* Bi<sub>4</sub>SSe<sub>2</sub>Te<sub>3</sub>, ultrathin sheet: DFT (PBE) average in-plane Young's modulus of the sheet 58.76 N/m